reaction TaCp(CO)2* → Ta(CO)2* + (Cp)* on Al-terminated Al3Ta(110) / rev-vdW-DF2 (remark: a much lower path may exist; DFT didn't follow the whole path) / Ta–C distance in the transition state, breaking bond: 3.32 Å / imaginary frequency of the transition state (magnitude, rigid slab): 53 cm^-1 / net atomic Bader charges summed over the adsorbate in the transition state: -1.25 e / ZPE difference between transition state and initial state: -0.08 eV
splitting of surface-bound Ta(CH3)3Cl2 into surface-bound Ta(CH3)2Cl2 and CH3 on the nitrogen-terminated (10-11) face of the epsilon phase of TaN / rev-vdW-DF2 (remark: it probably has a faster way to split; further bonds break past the saddle) / Ta–C distance in the transition state, breaking bond: 2.99 Å / imaginary frequency of the transition state (magnitude, rigid slab): 8 cm^-1 / net atomic Bader charges summed over the adsorbate in the transition state: -0.53 e / ZPE difference between transition state and initial state: -0.02 eV
reaction TaCp(CO)2* → Ta(CO)2* + (Cp)* on Si-terminated TaSi2(10-12) / rev-vdW-DF2 (remark: the surface itself rearranges; DFT didn't follow the whole path) / Ta–C distance in the transition state, breaking bond: 2.55 Å / imaginary frequency of the transition state (magnitude, rigid slab): 94 cm^-1 / net atomic Bader charges summed over the adsorbate in the transition state: -1.76 e / ZPE difference between transition state and initial state: -0.09 eV